DFT results

Task: estimate the constrained RPA (on PBEsol's bands without spin) result for silver zirconium fluoride (AgZrF6) (P-1).
Answer: repulsion U in the frontier d bands by constrained RPA 2.1 eV, ratio U/W of the frontier d bands by constrained RPA 4.25 and ratio of the cost of moving an electron between two ions to its orbitals' spread by hopping 5.06